Computed values

GaAl2B2Sb5 (R3m) | DFT-PBEsol | G$_{H}$ 35.91 GPa | Young's modulus (Voigt–Reuss–Hill average) 90.73 GPa | C11 109.6 GPa | C12 37.84 GPa | C13 34.13 GPa | C33 147.3 GPa
MgScB$_{4}$ (No. 51), 2 + 2 superlattice | PET-MAD-S 1.6 (machine-learned potential) | G$_{H}$ 135.5 GPa | Young's modulus (Voigt–Reuss–Hill average) 309.2 GPa | Hill-averaged Poisson ratio 0.141 | speed of sound (longitudinal, polycrystalline) 10.06 km/s | transverse wave speed c$_{T}$ in a polycrystalline solid 6.506 km/s | Θ$_{D}$ (elastic) 995.8 K
Sn4S7Te (R3m) | PET-OMat-S (machine-learned potential) | G$_{H}$ 23.53 GPa | Young's modulus (Voigt–Reuss–Hill average) 57.76 GPa | C11 68.33 GPa | C12 16.83 GPa | C13 16.54 GPa | C33 82.44 GPa
Zr2Ta2Cu (I4/mmm) | PET-OMAD-S (machine-learned potential) | G$_{H}$ 40.11 GPa | Young's modulus (Voigt–Reuss–Hill average) 109.0 GPa | C11 173.2 GPa | C12 113.3 GPa | C13 110.0 GPa | C33 148.5 GPa
Ba$_{2}$SrNSb (No. 123) | optPBE-vdW | G$_{H}$ 29.61 GPa | Young's modulus (Voigt–Reuss–Hill average) 71.59 GPa | C11 79.87 GPa | C12 18.78 GPa | C13 21.53 GPa | C33 86.07 GPa
Re$_{5}$Ga (No. 65) | MACE-MPA-0 (machine-learned potential) | G$_{H}$ 37.72 GPa | Young's modulus (Voigt–Reuss–Hill average) 108.0 GPa | Hill-averaged Poisson ratio 0.432 | speed of sound (longitudinal, polycrystalline) 4.129 km/s | transverse wave speed c$_{T}$ in a polycrystalline solid 1.432 km/s | Θ$_{D}$ (elastic) 196.3 K
WPt5Al4 (P4/mmm) | SevenNet-l3i5 (machine-learned potential) | G$_{H}$ 31.43 GPa | Young's modulus (Voigt–Reuss–Hill average) 89.12 GPa | C11 236.3 GPa | C12 182.8 GPa | C13 144.3 GPa | C33 222.1 GPa
Sr$_{2}$AuGa$_{3}$ (No. 187) | SevenNet-0 (machine-learned potential) | G$_{H}$ 9.16 GPa | Young's modulus (Voigt–Reuss–Hill average) 25.01 GPa | C11 56.56 GPa | C12 37.88 GPa | C13 23.45 GPa | C33 28.06 GPa
La$_{2}$Rh (No. 58) | MACE-MPA-0 (machine-learned potential) | G$_{H}$ 14.49 GPa | Young's modulus (Voigt–Reuss–Hill average) 38.93 GPa | maximum zone-centre phonon frequency ω$_{max}$ of the modelled cell 143.4 cm^-1 | Hill-averaged Poisson ratio 0.343 | speed of sound (longitudinal, polycrystalline) 3.096 km/s | transverse wave speed c$_{T}$ in a polycrystalline solid 1.512 km/s
AuCdAlTe$_{3}$ (No. 8) | GAM | G$_{H}$ 13.27 GPa | Young's modulus (Voigt–Reuss–Hill average) 33.87 GPa | Hill-averaged Poisson ratio 0.276 | speed of sound (longitudinal, polycrystalline) 2.735 km/s | transverse wave speed c$_{T}$ in a polycrystalline solid 1.521 km/s | Θ$_{D}$ (elastic) 154.6 K
ZnPbSn2S2Se2 (P2/m) | DFT-PBEsol | G$_{H}$ 23.81 GPa | Young's modulus (Voigt–Reuss–Hill average) 62.08 GPa | maximum zone-centre phonon frequency ω$_{max}$ of the modelled cell 249.2 cm^-1 | Hill-averaged Poisson ratio 0.303 | speed of sound (longitudinal, polycrystalline) 3.641 km/s | transverse wave speed c$_{T}$ in a polycrystalline solid 1.935 km/s
MgTaPt$_{2}$ (No. 123) | PET-OMat-S (machine-learned potential) | G$_{H}$ 80.21 GPa | Young's modulus (Voigt–Reuss–Hill average) 204.9 GPa | C11 272.3 GPa | C12 80.91 GPa | C13 113.5 GPa | C33 220.7 GPa